Simulation summary

Formula, Method, Remark, SD of the (+1/-1) CTL over sites [eV], "Transition energy E(+1/-1), standard deviation over sites, after any downhill jump in each charge state [eV]"
interstitial H in amorphous InGaZnO4 (cooled at 3 K/ps), HSE06 (relaxed in HSE06), "a learned potential made the glass; not checked against measurements; the RPA puts such levels lower in energy; some of its traps are shallow in r2SCAN, and may ionise in a larger cell", 0.18, 0.18